Formula, Space group, System, observed, Theory, Remark, Work function [eV]
(010) ordered Hf0.5Ti0.5Si surface, "Pmc2_1, no. 26", 5.1 Å thick film, -, PBE, -, 4.13
WSi2 (tungsten silicide), -, "(001) slab, thickness ~12 Å, As replacing the outermost Si atoms", -, r2SCAN, -, 5.05
Ge4S2SeTe, -, "neutral Ge vacancy (next to 2 S and 1 Te) in a sheet, 32-atom cell", -, WC, doubtful, 4.63
(110) rock-salt titanium monocarbide surface, -, 6.1 Å thick film, work function = 3.7 eV ((110) face), PBE, -, 3.61